Simulation summary

With r2SCAN + SOC, we obtain for SrRb$_6$Cl$_8$ [Fm$\bar{3}$m, no. 225] a valence spin splitting of 0.00 meV, a valence spin splitting coefficient α of 0.00 eV Å, a conduction spin splitting of 0.00 meV and a conduction spin splitting coefficient α of 0.00 eV Å.
Calculations on PdC$_8$O$_2$N$_2$H$_{10}$I$_2$ [P$\bar{1}$, no. 2] with r2SCAN + SOC yield a valence spin splitting of 0.00 meV, a valence spin splitting coefficient α of 0.00 eV Å, a conduction spin splitting of 0.00 meV and a conduction spin splitting coefficient α of 0.00 eV Å.
Calculations on CsLiAc2S4 [Cmcm] with r2SCAN + SOC yield a valence spin splitting of 0.00 meV, a valence spin splitting coefficient α of 0.00 eV Å, a conduction spin splitting of 0.00 meV and a conduction spin splitting coefficient α of 0.00 eV Å.
With r2SCAN + SOC, we obtain for C$_5$H$_6$Br$_2$S$_5$ [P$\bar{1}$, no. 2] a valence spin splitting of 0.00 meV, a valence spin splitting coefficient α of 0.00 eV Å, a conduction spin splitting of 0.00 meV and a conduction spin splitting coefficient α of 0.00 eV Å.